Computed values

[r2SCAN meta-GGA] NbAl3 in I4/mmm, Ni on Al's site, the lowest of the inequivalent sites: Bader charge on Ni = -1.34 e, atomic magnetic moment of nickel = 0 μ_B, Ω_rel = -3.3 Å3, shortest nickel-aluminum distance = 2.59 Å, shortest nickel-niobium distance = 2.92 Å
[r2SCAN meta-GGA] ruthenium silicide RuSi in #221, diffusion of interstitial nickel: q_Bader(Ni) at the transition state = -0.88 e, Ni magnetic moment at the saddle point = 0 μ_B, defect relaxation volume in the saddle-point configuration = 20.3 Å3, shortest Ni–Si separation in the transition-state geometry = 1.98 Å, shortest Ni–Ru separation in the transition-state geometry = 2.19 Å
[r2SCAN meta-GGA] niobium nitride NbN in #187, nickel incorporated on the niobium sublattice: Bader charge on Ni = 0.38 e, atomic magnetic moment of nickel = 0 μ_B, Ω_rel = -3.1 Å3, shortest nickel-nitrogen distance = 2.13 Å, shortest nickel-niobium distance = 2.57 Å